First-principles data

- surface-hydroxylated bixbyite-structured Y2O3(111) bearing 3.1 bridge-bonded OH per nm², surface Y atom (bonded to 5 O, and to O of the adsorbate; 1.5 Å below the adsorbate-free surface's top heavy atom) beside reacted EtOH (split into C2H5O (on Y) and H (on O)), coverage 0.52 per nm²: r²SCAN ΔSCF on r²SCAN+rVV10 geometries (remark: its lab check passed, but had no case like this; other products may be lower; less sure for a transition metal in a compound) Y 3d5/2 core-level shift with respect to the substrate line 0.17 eV, initial-state part of BE(Y 3d5/2) − BE(substrate Y 3d5/2) 0.12 eV, ΔBE_final(Y 3d5/2) vs. substrate peak 0.05 eV
- amorphous indium gallium oxide with an atomic In:Ga ratio of 2:1, mean spectrum of 8 random O atoms, defect-free, quenched sample 5, 1 eV broadening, energy scale calibrated to ZnO's measured peak: r²SCAN with half a core hole (remark: such values missed their lab check; a learned potential made the glass) photon energy at which the O K-edge absorption cross section first reaches 0.25 Mb 531.85 eV, O K-edge XAS centroid (528–548 eV) 538.77 eV, O K-edge XANES peak energy (peak 1 of 2) 534.3 eV, O K-edge NEXAFS peak energy (2nd peak out of 2) 539.8 eV
- Sn_Al at the Σ5 (310)[001] STGB of CsCl-type RhAl, one solute atom per 0.84 nm²: r²SCAN (remark: not checked against measurements) ΔW_sep per solute atom (Rice-Wang), as-cleaved solute site, negative for embrittlement -0.02 eV, solute-induced change in work of separation, without solute migration to a more stable surface site 0.00 J m⁻², ΔE_seg,surf vs substitutional site in bulk RhAl, as-cleaved solute position, negative if bound -1.61 eV
- rutile stannic oxide, Ga_Sn-Ga_Sn pair, charge -1, spin 1/2, about Cs symmetry, nucleus: Sn with 6 O at 2.06 to 2.09 Å, 4.76 Å from the atom with the most spin, mean of 2 alike: HSE spin density integrated over the atom's Voronoi cell 0.000 electrons
- AlN (P63mc) with Si on 1.39% of the Al sites (6.7×10²⁰ cm⁻³), periodic array of neutral dopants, at the undoped r2SCAN lattice, site symmetry m, no spin-orbit coupling: LAK on r²SCAN geometries (remark: not checked against measurements; another form is close in energy, and other methods may prefer it; other states lie between the host-like edges) computed Δ(EC − EV) on doping for the host-like band edges 0.006 eV
- Si(111), with one OH on each top Si atom, band of the O-H stretch of hydrogen-bonded OH bonded to Si (2 modes per cell) at the reacting site after the step O-H* + MoO2Cl2 → O-MoO2Cl* + HCl, 1.2 nm² cell: r²SCAN+rVV10 (remark: not checked against measurements; an idealized termination; the product may have lower forms) integrated IR absorption intensity per cell, polarised along the surface normal 100 km/mol
- indium gallium zinc oxide (P2/m, monoclinic), Al_Zn-V_In pair, with its cations ordered, on the In site with 6 O neighbours at a mean 2.19 Å, net spin 1 μB at charge -1 and 0 μB at charge -2: DD-r²SCAN double acceptor level (2-/-) above Ev 1.97 eV, double acceptor level (2-/-) below Ec 2.11 eV
- clean TiN(100), surface N atom (bonded to 5 Ti, and to Al of the adsorbate; 0.1 Å below the adsorbate-free surface's top heavy atom) beside the adsorbed product of the step AlMe2* → AlMe* + Me* (earlier: AlMe3 monomer dissociates at its bond to Me), coverage 0.86 per nm²: PBEsol ΔSCF on r²SCAN+rVV10 geometries (remark: its lab check passed, but had no case like this; the program warned about the relaxation's electronic state; the product may have lower forms) N 1s binding energy (referenced to the Fermi level, calibrated to one measured line) 397.34 eV, N 1s core-level shift with respect to the substrate line -0.09 eV
- bare (0001)-oriented ruthenium surface, C atom (bonded to H, 2 C and Co; C-C 1.42 to 1.43 Å, C-Co 2.09 Å; one of 5 alike) of intact adsorbed CoCp2, coverage 0.99 per nm²: r²SCAN+rVV10 (remark: may be in another magnetic state) C-H bond distance 1.08 Å, height above the topmost non-hydrogen atom of the adsorbate-free surface 5.7 Å
- reaction Hf(CH3)Cp2* → HfCp2* + CH3* on Hf/N-terminated HfN(100): rev-vdW-DF2 (remark: this method missed its lab check; the saddle has no imaginary mode on a rigid slab) activation energy from the adsorbed reactant 0.49 eV
- gas-phase dissociative electron attachment e⁻ + MoO2H(iPr-amd) → MoO2(iPr-amd)⁻ + H, iPr-amd: N,N'-diisopropylacetamidinato: B2GP-PLYP-D3(BJ)//ωB97X-D3(BJ) (remark: not checked against measurements) thermochemical reaction threshold ΔE(0 K) 1.52 eV
- bare (111)-oriented aluminum surface, ordered monolayer of the carboxylic acid C13H23F3O2 (R-COOH → RCOO* + ½ H2, R = 12,12,12-trifluorododecyl), 4.84 molecules per nm², 1 per cell: r²SCAN+rVV10 on rev-vdW-DF2 geometries (remark: not checked against measurements) work function of the unfunctionalized surface 4.21 eV